Compound & Case & Functional & Remark & Number of contacts per unit area between film N and electrode Ru atoms [per nm²] & Smallest interatomic separation between film-side N and electrode-side Ru [Å] & Mean separation of film N and electrode Ru atoms in contact across the interface [Å] & Number of contacts per unit area between film Al and electrode Ru atoms [per nm²] & Smallest interatomic separation between film-side Al and electrode-side Ru [Å] & Mean separation of film Al and electrode Ru atoms in contact across the interface [Å] \\
\hline
WZ AlN(0001) between (0001)-oriented ruthenium plates with no voltage across them & 6 cation planes thick, hcp Ru strained to fit the film, abrupt single-domain model, at the interface that the polarization points away from & r2SCAN+rVV10 & not checked against measurements & 12.0 & 2.18 & 2.20 & 16.0 & 2.81 & 2.91 \\